First-principles data

gas-phase dissociative ionization e⁻ + Zn(SMe)2 → Zn(SMe) + SMe⁺ (rearranged) + 2 e⁻; PBE0-D3(BJ)//ωB97X-D3(BJ) (remark: not checked against measurements); thermochemical threshold at 0 K: 11.21 eV
niobium (space group Im3̄m, No. 229), free-standing (110) slab, 0.7 nm thick,, 3 atomic layers, with 6.4 F atoms/nm² adsorbed in an ordered layer on the top face; DFT (r2SCAN) (remark: not checked against measurements); adsorption energy per F atom relative to ½ F₂ (negative = bound, no ZPE): -4.99 eV
CdMg₃Te₄ (space group P4̄3m, No. 215), Re-for-Cd substitution (Re_Cd), an ordered alloy; DD-RSH-CAM; PL FWHM (300 K, electron capture, initial charge +1): 0.37 eV
amorphous In-Ga-O with In:Ga = 1:5, O atom (bonded to 1 In and 2 Ga; 2.76 Å from the defect) at an O vacancy (charge 0; the missing O was bonded to 1 In and 2 Ga; nearest metals Ga at 1.4 Å, In at 1.7 Å, Ga at 2.6 Å, Ga at 3.5 Å and Ga at 3.5 Å); LAK on r2SCAN geometries (remark: such values missed their lab check; a learned potential made the glass; includes a lasting rearrangement of the glass); ¹⁷O quadrupolar coupling constant C_Q: 4.18 MHz